First-principles data

With SCAN, we obtain for orthorhombic Ba2 Lu2 O5 (No. 46) (+1.5% biaxial strain in the (100) plane) a computed band gap E_g of 2.7 eV.